Computed values

ωB97X-D3(BJ) gives gaseous AuCl3⁺ (doublet, rearranged, cation of: gold trichloride) a shortest Au–Cl distance of 2.204 Å.